First-principles data

- garnet-type Dy3Sc2Ga3O12: DD-r2SCANH (remark: 4f levels left out) excess of the least direct gap over the band gap by DD-r2SCANH 0.00 eV
- Ge-fresnoite (Ba2TiGe2O8) [P4bm, tetragonal]: DD-r2SCANH with spin-orbit coupling excess of the least direct gap over the band gap by DD-r2SCANH 0.07 eV